Crystal	Case	Theory	Remark	Decadic logarithm of the rate coefficient in s⁻¹ for reaction out of the adsorbed state at 250 °C	Common logarithm of the rate coefficient for the reverse process (per second) at 250 °C	log10 γ (γ = reaction probability per collision) at 250 °C
amorphous HfO2 film surface with an areal OH density of 6.7/nm²	reaction [C6H6N]* + Hf(NO3)4 → NO3* + [C6H6N]Hf(NO3)3 at a full inhibitor layer of aniline (bound by aniline + OH* → C6H6N* + H2O; 4.2 per nm²), 1.19 nm² cell, gas at 10 Pa	transition-state theory on rev-vdW-DF2//r2SCAN+rVV10	not checked against measurements; from a constrained structure, not a true saddle; one patch of a glass that a learned potential made; the true top may be higher; with estimated vibrations	-6.0	-5.6	-20.5